DFT results

Compound  Symmetry  System  Method  Remark  Result
α-Al2O3  R-3c  Ge on Al's site next to La on Al's site, charge +2, spin 1/2, about C1 symmetry, nucleus: O with 4 Al at 1.88 to 2.24 Å and 1 O at 2.09 Å, with the most spin  r2SCAN on HSE06 geometries  -  ¹⁷O quadrupolar coupling constant C_Q -7.23 MHz; site spin magnetisation (Voronoi-cell integration) 0.469 electrons
hafnium on the silicon site near the interface of o-Hf0.5Zr0.5O2(100) on a-SiO2  -  1.0 Å from interface 2 in a-SiO2, coordinated by 5 O  HSE06  one site in one model; involves a charge at which the stack's own anions bond to each other; this method missed its lab check  ε(+2/0) above the valence band of orthorhombic-phase Hf0.5Zr0.5O2 1.70 eV; (+2/0) transition level below the conduction band minimum of orthorhombic Hf0.5Zr0.5O2 3.86 eV; +2/0 CTL referenced to the VBM of amorphous SiO2 2.18 eV; conduction band minimum of amorphous SiO2 minus the (+2/0) charge transition level 5.29 eV
ZnInGaO4 (zinc indium gallium oxide)  #160  Er on the Ga site  HSE06  this charge state isn't settled  shortest Er–O bond length, q = +2 2.09 angstrom; erbium displacement from the lattice site in the +2 charge state 0.18 angstrom
hydroxylated α-cristobalite SiO2(101) (single silanols, 4.9 OH/nm²)  -  band of the Si-O stretch of OH bonded to Hf and Si (one mode per cell) at the reacting site before the step O-HfBr3* + NH3 → O-HfBr2(NH2)* + HBr (earlier: HfBr4 binds at O-H and loses Br as HBr), simulation cell of 1.6 nm²  rev-vdW-DF2  not checked against measurements; less sure, as it couples to atoms that were held  IR band intensity per simulation cell (electric field along the surface normal) 44 km/mol
aqueous Al(OH)2(H2O)-PH2 + H3PO4 reaction (Al–P cleavage, AlP cluster model)  -  1 M etchant, 3 more waters treated explicitly, bond from the metal to the incoming group forms first  r2SCAN-D4/SMD//B3LYP-D4  this method missed its lab check; the metal has fewer neighbors than in many solids, so may react far more easily than its film; the metal may hold too few waters; ωB97M-V's barriers on metals are below measured ones  Gibbs free energy barrier at 25 °C (largest rise from the reactants or any preceding minimum) 20.4 kJ/mol; log10 of the Eyring rate constant per bond (s⁻¹) at 25 °C and 1 M etchant 9.2
gas-phase dissociative ionization e⁻ + ScCp2(SiH3) → ScCp(SiH3)⁺ + Cp + 2 e⁻  -  -  ωB97M-V//ωB97X-D3(BJ)  not checked against measurements  thermochemical reaction threshold ΔE(0 K) 10.48 eV
HCO* on F-precovered Ir(211), 12.8 F nm⁻²  -  A = 1.09 nm²  rev-vdW-DF2  the layer rearranges into a higher form than its reference, and a lower one may exist  q_Bader(ads) -0.02 e; adsorbate-induced work function change -0.61 eV; top harmonic vibrational frequency of the adsorbed species 2950 1/cm
reaction AlH3(N(CH3)3)* → AlH3* + N(CH3)3* on Al-terminated γ-TiAl(110) precovered with 8.8 Cl per nm²  -  A = 1.37 nm²  harmonic transition-state theory on r2SCAN+rVV10//rev-vdW-DF2  the same calculation in rev-vdW-DF2 missed its lab check on clean surfaces' barriers; the surface itself rearranges; the layer rearranges into a lower form than its reference; an adsorbed state may be short-lived; it may split as it lands; the layer has a lower arrangement that the search missed; counts from the reactant's rearranged layer; the search may have missed a lower arrangement of the layer; may include a further rebuilding of the surface; the layer is metastable; only an estimate, as no saddle converged; the slab's lower magnetic state isn't used; may be too fast, as any rise to the separated fragments isn't counted  log10(k_1/s⁻¹), forward step, T = 200 °C 2.1; log10(k_1/s⁻¹), forward step, T = 300 °C 4.1; log10(k_1/s⁻¹), forward step, T = 400 °C 5.6
wurtzite AlN with In on 16.7% of the cation sites and La on 16.7% of the cation sites  -  stress-free, one quasi-random Al32In8La8N48 cell  r2SCAN+rVV10  -  mean Z*_⊥(Al), perpendicular to c 2.62 e; mean Z*_33 of Al (3 ∥ c) 2.74 e; mean Z*_⊥(In), perpendicular to c 2.72 e; mean Z*_33 of In (3 ∥ c) 2.92 e; mean Z*_⊥(La), perpendicular to c 3.82 e; mean Z*_33 of La (3 ∥ c) 3.86 e
IrSi (iridium silicide)  #62  interstitial He (He_i) diffusion, He pushing Si off its site, highest-D direction [010], at 1 bar He, treated as dilute with compound formation neglected  PBEsol + harmonic transition-state theory on rescaled r2SCAN geometries and vibrations  not checked against measurements; the barrier within one plane is at rougher settings; one hop wasn't confirmed by a DFT saddle, so a barrier may be higher  log10 permeability in atoms/(m·s) at 100 °C -42.6; log10 permeability in atoms/(m·s) at 400 °C -16.5; log10 permeability in atoms/(m·s) at 800 °C -4.3
ZnSe (zinc selenide)  -  Cu on the Zn site, spin-polarized, total moment 1 μB at charge state 0 and 0 μB at charge state -1  r²SCAN  such values missed their lab check  0 K emission peak width (FWHM) for capture of a CBM electron by the 0 charge state 0.13 eV; full width at half maximum of the emission band at 0 K for hole capture at charge -1 0.12 eV
Si–H bond of the SiGe model cluster SiH(GeH3)2–H oxidized by aqueous H2O2 in the presence of HF  -  multi-step oxidation pathway, 3 extra explicit waters, 1 mol L⁻¹ pre-associated etchant  ωB97M-V/SMD//B3LYP-D4  this method missed its lab check  gas-phase electronic energy component of the Gibbs free energy of activation at 25 °C 123.1 kJ/mol; implicit solvation contribution to the free energy barrier at 25 °C -23.3 kJ/mol; ΔZPE term of the free-energy barrier ΔG‡ at 25 °C -4.1 kJ/mol; thermal enthalpy term in the activation free energy at 25 °C 1.9 kJ/mol; −TΔS‡ at 25 °C 47.5 kJ/mol
Ge(100)-(2×1), with one Cl on each dimer atom  -  etch step (*Ge)GeCl3 + Br(g) → *Ge• + GeBrCl3(g) (Br• breaking the last Ge-Ge back bond; once the site has reacted with 2 Cl2), 1.28 nm² cell  rev-vdW-DF2//r2SCAN+rVV10  not checked against measurements; includes the strain of a crowded layer  E_des(product) 0.32 eV
IrO2 (iridium oxide)  #136  iodine trapped by the oxygen vacancy  r2SCAN+rVV10 on rescaled r2SCAN geometries  not checked against measurements; the small cell strains the interstitial, raising its energy  log₁₀(N_vac/N_host) for a trapped I fraction of 0.5 at T = 100 °C -64.1; log₁₀(N_vac/N_host) for a trapped I fraction of 0.5 at T = 400 °C -35.6; log₁₀(N_vac/N_host) for a trapped I fraction of 0.5 at T = 800 °C -22.4
symmetric Σ9 (221)[1-10] tilt boundary with Co-for-Al substitution in NiAl (CsCl prototype)  -  solute coverage 1.35 atoms/nm²  PBEsol + Landauer transport  the same calculation in r2SCAN missed its lab check on pure metals' clean boundaries; a lower structure may exist; what a magnetic solute adds depends strongly on the functional; may not be converged  specific resistance for spin-up electrons 2.20 fΩ m²; RA_↓ 2.41 fΩ m²
decomposition of adsorbed Ni(PF3)4 to adsorbed Ni(PF3)3 and PF3 over Ni/Si-terminated NiSi(111) with 2.6 preadsorbed silicon atoms per square nanometer  -  A = 1.54 nm²  RPBE//rev-vdW-DF2  the reactant is unbound in this method, so this means little  activation barrier relative to the adsorbed reactant 1.34 eV
one Sr adatom on defective free-standing monolayer 1T-PtSe2 (one Pt vacancy)  -  -  HSE06+rVV10 on r2SCAN+rVV10 geometries  not checked against measurements; the atom pulls one of the sheet's from its place; a trap on the path costs more to leave; from below, a trap on the path costs more to leave; leaving the opening costs more  penetration barrier from above, relative to the landing site 1.33 eV; bottom-to-top penetration barrier (E_b) from the as-landed adsorbed state 0.98 eV
outward N diffusion at the (0001) surface of ferromagnetic Co  -  adsorbed nitrogen at 4.2 atoms per nm² (2 per cell), only the most loosely bound atom below the surface, moving from its most favorable site between 2.15 and 4.3 Å deep to the most favorable one at most 2.15 Å deep  BEEF-vdW on rescaled rev-vdW-DF2 geometries  not checked against measurements  overall energy barrier without zero-point correction 1.36 eV
bare GaAs(110)  -  etch step *GaBr + HBr(g) → *GaBr-Br + H (on 1 As), where Br is shared with Ga (HBr splitting its H-Br bond; once the site has reacted with 1 HBr), 1.35 nm² cell  r2SCAN+rVV10  the molecule first splits at other atoms; the saddle covers only a later part of the step  Ga-Br distance at the transition state (a bond that the reaction forms) 2.89 Å; bromine–hydrogen separation in the transition state for the bond that breaks 3.07 angstrom
substitutional H on an O site in amorphous indium hafnium oxide (In/Hf = 5/1)  -  E_F = E_CBM, μ referenced to ½O2 and ½H2  HSE06 (relaxed in HSE06)  a learned potential made the glass; not checked against measurements; some of its traps are shallow in r2SCAN, and may ionise in a larger cell  formation energy standard deviation among defect sites, charge -1 0.71 eV
HfO2  Pca21  C on O's site next to F on O's site, charge +2, spin 1/2, on the O site with 3 Hf at a mean 2.10 Å and the O site with 3 Hf at a mean 2.10 Å, about C1 symmetry, nucleus: O with 4 Hf at 2.12 to 2.23 Å, 4.61 Å from the atom with the most spin  r2SCAN on HSE06 geometries  the electron may be partly the host's own  ¹⁷O quadrupolar coupling constant C_Q -1.58 MHz; site spin magnetisation (Voronoi-cell integration) 0.010 electrons
bare Rh(111)  -  Co atom (bonded to N and 3 C) of intact adsorbed Co(CO)3(NO), coverage 1.01 per nm²  PBEsol ΔSCF on r2SCAN+rVV10 geometries  not checked against measurements; at best metastable, as a reacted form is lower; less sure for a transition metal in a compound  ΔBE(Co 2p3/2) vs. Co bonded to N and 3 C in Co(CO)3(NO)(g) (adsorbate-free surface work function added) -3.27 eV
reaction RhF6* → RhF5* + F* on Si-terminated MnP-type RhSi(011) (axes b < a < c) precovered with 7.6 CH3 per nm²  -  A = 1.58 nm²  rev-vdW-DF2  this method missed its lab check on clean surfaces' barriers; the layer rearranges into a higher form than its reference, and a lower one may exist; the search may have missed a lower arrangement of the layer  activation barrier relative to the adsorbed reactant 0.29 eV; ΔE_TS relative to the clean surface (gas-phase reference for both) 1.57 eV
O dangling bond (backed by one Ge) with F in place of the O near the interface of GeO2 on Ge(001) (model 2)  -  a-GeO2 side of interface 2, d = 4.3 Å  HSE06  one site in one model; shallow levels aren't counted  single stable charge state over the full range of E_F in the Ge gap 0.00 e
an As dangling bond (backed by one As, one Ga and one In) with Se in place of the As near the interface of Al2O3 on As-terminated In0.5Ga0.5As(001)  -  0.9 Å into the In0.5Ga0.5As from interface 1, the upper As-terminated (001) face of In0.5Ga0.5As against Al2O3  TASK  one site in one model; shallow levels aren't counted; includes a wider rearrangement of the stack  stable charge state q at E_F = E_V (In0.5Ga0.5As) 0.00 e; stable charge state at the CBM of In0.5Ga0.5As -2 e
TiN(001)–amorphous ZrO2–TiN(001) junction with O added at an areal density of 5.2 nm⁻²  -  added O atom (bonded to 6 Ti at 2.19 to 2.21 Å; 4.3 Å into the electrode from the electrode's outer plane) at O on N's site (4.3 Å into the electrode from the electrode's outer plane) in a stack  r²SCAN  one small model of the interface  ground-state Bader charge of O -1.47 e
the gas-phase ligand exchange ZrH3F + SiH4 → ZrH4 + SiH3F  -  -  ωB97X-D3(BJ)  -  bond length r(Zr–F) (reactant 1, reacting bond) 1.88 angstrom; Mayer bond order (MBO) of the reactive Zr–F bond in the first reactant 0.99; first reactant's Hirshfeld charge on zirconium 0.79 e; bond distance d(Si–H) (reactant 2, reacting bond) 1.48 angstrom; Mayer bond order of the reacting Si-H bond in the second reactant 0.96; Hirshfeld partial charge on the Si atom of the second reactant 0.29 e
wurtzite ZnS containing 4.17 at.% magnesium relative to total cations  -  zero stress, single Zn46Mg2S48 SQS, homogeneous polarization switching via the nonpolar h-BN-like phase  PBEsol  the same calculation in r2SCAN+rVV10 missed its lab check; real films switch at far lower fields  intrinsic coercive field from the maximum slope of the switching path, forward 37.6 MV/cm; intrinsic coercive field from the maximum slope of the switching path, backward 37.1 MV/cm
a shorted capacitor of wurtzite Al0.67Sc0.33N (0001) between Ti-ended TiN(111) electrodes  -  8 cation planes thick, ordered alloy with zigzag chains of the rarer cation, rock-salt TiN strained to fit the film, abrupt single-domain model, polarized from bottom to top, with one N moved from the film's outermost layer into the electrode at the bottom interface, one per 55 Å², neutral cell  r2SCAN+rVV10  not checked against measurements; the electrode is strained by up to 5.6%  relaxed d_min(vac–Ti) 2.16 angstrom; relaxed d_min(vac–Sc) 2.04 angstrom; relaxed d_min(vac–N) 2.86 angstrom; relaxed d_min(vac–Al) 1.74 angstrom; relaxed N–Ti nearest-neighbor distance of the moved N 1.89 angstrom; distance from the moved N to the nearest N (after relaxation) 1.30 Å
WSi2 (tungsten silicide)  #139  Ca on the W site, chemical-potential range limited by precipitation of the pure elements or by vacancies forming spontaneously, without other compounds as competing phases  PBEsol on r2SCAN geometries  not checked against measurements; may not be converged with the cell's size  Ca impurity formation energy in the W-rich limit, referenced to bulk Ca 3.62 eV; Ca impurity formation energy in the Si-rich limit, referenced to bulk Ca 2.28 eV
rhombohedral Bi2Se3  R-3m  H on Se's site, on the 6c site with 3 Bi neighbours at a mean 2.85 Å  r2SCAN+rVV10 with HSE06 band edges  this method missed its lab check  upper limit of the stable charge-state range 1 e; lowest thermodynamically stable charge state 0.00 e
single W adatom on Mo(110) with Ge in a quarter of its top layer  -  -  r2SCAN+rVV10  the added element's arrangement is assumed  nearest-neighbor Mo distance at the lowest-energy site 2.40 angstrom; height above the topmost atom of the clean surface at the most stable adsorption site 1.34 angstrom; Bader charge in the ground-state adsorption site -0.14 e; magnitude of the adatom's Hirshfeld magnetic moment (spin only) at the lowest-energy site 0.00 Bohr magnetons